First-principles data

Q: What does rev-vdW-DF2 with HSE06 band edges give for Br<sub>O</sub> in ordered inverse spinel Zn<sub>2</sub>SnO<sub>4</sub> [P4<sub>1</sub>22] (site 8d, coordination Zn ×3, Sn ×1, d<sub>avg</sub> = 2.04 Å, μ<sub>i</sub> = μ<sub>i</sub>(pure element)) (remark: not converged with the cell's size; not checked against measurements)?
A: The defect formation energy E^f for a mid-gap Fermi level is 2.37 eV and the lowest-formation-energy charge state at midgap is 1 e.